Computed values

| formula | symmetry | method | remark | net spin moment [μB per atom] |
|---|---|---|---|---|
| HfBaCl6 | R-3 | GGA-PBE | - | 0.00 |
| Cu2MnLi3 | Pmmn | r²SCAN | - | 0.00 |
| Ca2C2S | P4/nmm | r²SCAN | - | 0.00 |
| NiLaSb | P6_3/mmc | r²SCAN+rVV10 | - | 0.00 |
| Li3Lu5O9 | Pc | HSE | - | 0.00 |
| NiFeKAs2 | Pmma | r²SCAN | - | 0.00 |
| Zn5Ca4Li3 | P-6m2 | r²SCAN | - | 0.00 |
| VScH4 | P4/mmm | r²SCAN | the magnetic order is undecided | 0.00 |